First-principles data

Within DFT-PBEsol, TiNbSiGe (Pmmm) (+1% uniaxial strain along [001]) is found to have a density of states within about 0.2 eV of the Fermi energy of 0.560 states/eV per atom, an elastic strain energy of 0.658 meV per atom and an applied uniaxial stress (σ > 0 for tension) of 1.466 GPa.